Crystal  Space group  Case  Theory  Remark  Result
gallium mononitride  -  Li dopant on a Ga site next to a Sn dopant on a Ga site (Li(Ga)–Sn(Ga)), charge -1, Cs symmetry, local vibrational mode: the 2nd highest of 9, mostly of atoms other than the defect's Li  DFT-r2SCAN  may lie within the host's longitudinal optical band  harmonic ¹⁴N → ¹⁵N isotope shift for an N atom 2.04 Å from the defect Li atom -7.5 cm^-1
hexagonal lanthanum sesquioxide  -  N dopant on an O site next to a Si dopant on a La site (N(O)–Si(La)), charge 0, at a 4-fold site of O, C1 but nearly Cs symmetry, local vibrational mode: the 4th highest of 5, mainly a stretch of O-Si  DFT-r2SCAN  its lab check passed, but had no case like this  harmonic vibrational frequency shift on substituting ³⁰Si for the defect's ²⁸Si -9.8 cm^-1; harmonic ¹⁴N → ¹⁵N isotope shift for the defect N atom -0.6 cm^-1; ¹⁶O → ¹⁸O isotope shift of the harmonic frequency for an O atom 1.70 Å from the defect Si atom -18.5 cm^-1
cubic Y2O3  Ia-3  Hf on Y's site next to Si on Y's site, charge -2, C1 symmetry, local vibrational mode: the only one found about its light atoms, mainly a stretch of O-Si  DFT-r2SCAN  its lab check passed, but had no case like this  harmonic vibrational frequency shift on substituting ³⁰Si for the defect's ²⁸Si -3.9 cm^-1; ¹⁶O → ¹⁸O isotope shift of the harmonic frequency for an O atom 1.76 Å from the defect Si atom -20.5 cm^-1
β-carborundum  -  C on the Si site next to a P dopant on a Si site (C(Si)–P(Si)), 3C polytype, charge +1, Cs symmetry, local vibrational mode: the highest of 6, mostly of atoms other than the defect's C and P, in a phonon gap  DFT-r2SCAN  its lab check passed, but had no case like this  ¹²C→¹³C isotope shift of the harmonic frequency for one C atom 1.69 Å from the defect's C -5.1 cm^-1
bixbyite diindium trioxide  -  C dopant on an O site next to a Ga dopant on an In site (C(O)–Ga(In)), charge +2, C1 symmetry, local vibrational mode: the highest of 3 found about its light atoms, an asymmetric O-C-O stretch  DFT-r2SCAN  its lab check passed, but had no case like this  harmonic isotope shift ν(¹³C) − ν(¹²C) for substitution of the defect C atom -38.2 cm^-1
monoclinic gallium sesquioxide  -  In dopant on a Ga site next to a Si dopant on a Ga site (In(Ga)–Si(Ga)), charge +1, at a 6-fold site of Ga and a 4-fold site of Ga, C1 symmetry, local vibrational mode: the 4th highest of 4, mostly of atoms other than the defect's Si  DFT-r2SCAN  its lab check passed, but had no case like this; may lie within the host's longitudinal optical band  harmonic vibrational frequency shift on substituting ³⁰Si for the defect's ²⁸Si -1.7 cm^-1
rutile germanium(IV) oxide  P4_2/mnm, tetragonal  Al dopant on a Ge site next to a H interstitial (Al(Ge)–H(i)), charge 0, C1 symmetry, local vibrational mode: the highest of 4, mainly a stretch of O-H  DFT-r2SCAN  -  Δω_harm (H→D at the defect) -923.0 cm^-1; harmonic H/D frequency ratio with the defect's H replaced by D 1.374; ¹⁶O → ¹⁸O isotope shift of the harmonic frequency for an O atom 0.98 Å from the defect H atom -10.8 cm^-1
cubic scandium sesquioxide  Ia-3, cubic  N dopant on an O site (N(O)), charge +4, C1 symmetry, local vibrational mode: the highest of 2  DFT-r2SCAN  its lab check passed, but had no case like this  harmonic ¹⁴N → ¹⁵N isotope shift for the defect N atom -21.5 cm^-1
indium monophosphide  -  P on the In site next to a H interstitial (P(In)–H(i)), charge +1, C3v symmetry, local vibrational mode: the 2nd highest of 9 found about its light atoms, a bend or wag of H across its bond to P, 2-fold degenerate  DFT-r2SCAN  further local modes may be missing  Δω_harm (H→D at the defect) -211.0 cm^-1; harmonic H/D frequency ratio with the defect's H replaced by D 1.395
gallium monoarsenide  -  Mg dopant on a Ga site next to a S dopant on an As site (Mg(Ga)–S(As)), charge 0, C3v symmetry, local vibrational mode: the highest of 2, shared by the defect's Mg and S  DFT-r2SCAN  -  harmonic frequency shift Δω for ³⁴S relative to ³²S at the defect's sulfur site -3.4 cm^-1; change in harmonic vibrational wavenumber when magnesium-26 replaces magnesium-24 in the defect center -7.1 cm^-1